Calculated properties

| crystal | case | method | calculated largest energy gap near the Fermi level [eV] | calculated occupied-unoccupied gap [eV] | measured |
|---|---|---|---|---|---|
| wurtzite BP | gallium dopant on a boron site (GaB), 1/18 substitution | LDA | 0.941 | 0.941 | undoped BP (phase not stated): band gap 2.1 eV (approximate value) |